[r2SCAN] lithium copper indium sulfide (LiCuIn2S4) (space group I-4), zinc-for-copper substitution, substituted fraction x = 1/4: unit-cell parameter a = 5.623 angstrom, c-axis length = 11.31 angstrom, doped-site bond distance d_avg, averaged over the 4 nearest neighbours = 2.356 angstrom, atomic volume change ΔΩ/Ω_0 = 1.986 %
[r2SCAN] Mg2Zn3Se5 (space group I-4m2): m_e* = 0.16 mₑ
[PET-OMat-S (machine-learned potential)] IrRh2Ni2Al5 (space group P4/mmm): modulus of rigidity (Hill average) = 81.40 GPa, isotropic Young's modulus in the Voigt–Reuss–Hill (VRH) scheme = 212.6 GPa, C11 = 269.1 GPa, C12 = 123.9 GPa, C13 = 158.3 GPa, C33 = 226.2 GPa
[r2SCAN] niobium cobalt silicide (NbCoSi) (space group F-43m): calculated width of the largest electronic gap close to E_F = 1.078 eV, calculated highest occupied to lowest unoccupied eigenvalue gap = 1.078 eV
[HSE06] CaMgTi2O6 (space group R3), Cu substituting for Mg, 1 in 4 (remark: doubtful): calculated width of the largest electronic gap close to E_F = 2.907 eV
[WC] Zn3Ga5 intermetallic (space group R-3m): volume = 17 Å³ per atom
[PET-OMat-S (machine-learned potential)] Sr4GaSi3 (space group Pmm2), Al substituting for Ga, 1 in 4: substitution energy E_sub = 0.4 eV
[r2SCAN] L12 TaCo3 (space group Pm-3m), Au substituting for Ta, 1 in 8: DOS within ~0.4 eV of E_F = 0.735 states/eV per atom, spin polarisation of the electronic states near the Fermi level = -82.09 %, cell spin magnetic moment = 18.14 μB, largest local spin magnetic moment μ_spin = 1.172 μB
[HSE06] TaRh intermetallic (space group P4/nmm), tin-for-tantalum substitution, substituted fraction x = 1/16 (remark: doubtful: it includes the strain energy of another functional's geometry): substitution energy E_sub = 1.0 eV
[HSE06] kullerudite (NiSe2), (001) face, 9.1 Å thick (remark: doubtful: it includes the strain energy of another functional's geometry): surface energy σ = 0.4 J/m²
[r2SCAN] Co3Ni2 intermetallic (space group R-3m), (0001) face, 10.0 Å thick: surface energy σ = 2.0 J/m²
[PBEsol] InSb-IV (110) (space group Cmcm), 4.3 Å thick (remark: doubtful: the cells may differ in a second way, such as a distortion that only some of them made, so their differences needn't come from the stated change): surface energy σ = 0.5 J/m²
[PBEsol] CaSiN2 (space group I-42d), bismuth-for-silicon substitution, substituted fraction x = 1/16: cell spin magnetic moment = 1 μB, largest local spin magnetic moment μ_spin = 0.145 μB
[PBEsol+SOC] Mo2CoNi intermetallic (space group I4/mmm), (100) face, 3.7 Å thick: total magnetic moment per atom = 0.0 μB/atom
[HSE06] Sc3RhAl3Sn2, (10-10) film, about 12 Å thick (on the ordered crystal's own axes), with Zr for the outermost Sc: calculated band gap = 0.0 eV
[HSE06] Zr3Ga3Al intermetallic (space group C2/m), (001) face, 12.6 Å thick: vacuum work function = 3.9 eV
[PBEsol] TiNi3Al4 (space group I4/mmm): E_f = -0.5 eV/atom
[PET-OMat-S (machine-learned potential)] titanium chromium manganese oxide (TiCr2MnO8) (space group Cm): aggregate shear-wave velocity V_S = 3.993 km/s, Debye temperature from elastic constants = 586.2 K
[HSE06] PdZn5 (space group Amm2), (010) surface, 5.6 Å film: vacuum work function = 4.3 eV
[r2SCAN+D3(BJ)] potassium zinc cadmium hydride (K6ZnCdH10) (space group I-42m): E_f = -0.3 eV/atom
[SCAN] MgTl2Cl4 (space group C2/m): hole conductivity effective mass (directional harmonic mean) = 1.196 mₑ
[r2SCAN] Mo12CoIr3 intermetallic (space group Fm-3): E_f = -0.1 eV/atom
[r2SCAN] zirconium sulfide (Zr2S3) (space group C2/m), neutral zirconium vacancy (site 3 of 3), 30-atom supercell: average outward displacement of the defect's nearest neighbors = 0.015 angstrom, maximum host-atom displacement = 0.166 angstrom
[OFR2] VMo2 intermetallic (space group Cmcm) (remark: doubtful: it includes the strain energy of another functional's geometry): E_f = -0.1 eV/atom
[r2SCAN] ordered InSe0.5S0.5 (100) (space group Pmn2_1), 10.1 Å thick: E_vac − E_VBM = 5.7 eV
[PBEsol] SrInAlTe4, (100) film, about 12 Å thick (on the ordered crystal's own axes): unit-cell parameter a = 6.955 angstrom, lattice parameter b = 8.247 angstrom, average nearest-neighbor distance ⟨d_NN⟩ = 2.771 angstrom, thickness excluding van der Waals radii = 11.30 angstrom
[vdW-DF] potassium lithium silver selenide (K4Li3AgSe4) (space group I-42m): volume = 27 Å³ per atom
[PBEsol+DMFT] iron nickel germanide (FeNi6Ge) (space group P4/mmm): max. long-lived d moment (PM state) = 2.603 μB, highest instantaneous on-site magnetic moment of the d electrons = 2.807 μB
[r2SCAN-L] calcium platinum silicide (CaPtSi) (space group Pnma), (010) face, 8.7 Å thick: vacuum work function = 3.4 eV
[PBEsol] Zr6C3O2 (110) (space group C2/m), 14.1 Å thick: surface energy σ = 2.7 J/m²
[PET-OMat-S (machine-learned potential)] hafnium titanium vanadium oxide (HfTiV2O8) (space group Pm): volume = 18 Å³ per atom
[r2SCAN] NbW3Mo2 (space group P4/mmm): E_f = -0.1 eV/atom